r²SCAN+rVV10 predicts that a free-standing (0001) film of 7 cation layers cut from α (corundum, R-3c) Al2O3 (indexed on a 4.8 × 4.8 × 13.0 Å cell, 2×2 cell, bare, doped with 1 Y for Al per 78 Å² cell, dopants in the outermost cation layer) (remark: not checked against measurements) has a mean effective coordination number of Y of 3.0, a mean bond length of Y of 2.021 Å, a mean Bader charge of Y of 2.14 e and a mean change in the bond vectors far from the dopants of 0.00 Å.
r²SCAN+rVV10 gives an unsupported 6-cation-layer (100) slab cleaved from ferroelectric o-Hf₀.₅Zr₀.₅O₂ (Pca21) (polar axis c, Hf and Zr in alternate planes, 1×2 cell, bare, doped with 2 Y for Hf and 1 O vacancy per 51 Å² cell, dopants in the second cation layer at the face with the lower vacuum level before doping) (remark: not checked against measurements; the doped film is only metastable) a mean effective coordination number of Y of 5.8, a mean bond length of Y of 2.231 Å, a mean Bader charge of Y of 2.21 e, a shortest distance from Y to Y of 3.69 Å, a shortest distance from Y to O vacancy of 2.00 Å and a mean change in the bond vectors far from the dopants of 0.02 Å.
r²SCAN+rVV10 gives a free-standing (100) film of 6 cation layers cut from polar orthorhombic (Pca21) HfO2 (polar axis c, 1×2 cell, bare, doped with 2 Y for Hf and 1 O vacancy per 51 Å² cell, dopants in the second cation layer) (remark: not checked against measurements) a mean effective coordination number of Y of 5.8, a mean bond length of Y of 2.231 Å, a mean Bader charge of Y of 2.21 e, a shortest distance from Y to Y of 3.67 Å, a shortest distance from Y to O vacancy of 2.00 Å and a mean change in the bond vectors far from the dopants of 0.02 Å.